Computed values

r²SCAN+rVV10 predicts that the reaction Ru(tmm)(CO)3 → Ru(tmm)(CO)2* + CO (Ru(tmm)(CO)3 = tricarbonyl(trimethylenemethane)ruthenium) at a full inhibitor layer of (3-aminopropyl)triethoxysilane (bound by APTES + H* → SiC7H18NO2* + C2H6O; 1.4 per nm²) on amorphous SiO2 surface with an OH density of 4.1 nm⁻² (slab cell with a surface area of 1.45 nm²) (remark: not checked against measurements; from a constrained structure, not a true saddle; one patch of a glass that a learned potential made; the slab has a lower form) has a transition-state energy relative to the separated reactants of 1.62 eV, an activation energy from the adsorbed state of 2.26 eV and a shift of the transition-state energy by the inhibitor, inhibited less uninhibited surface, each at its best site of 0.59 eV.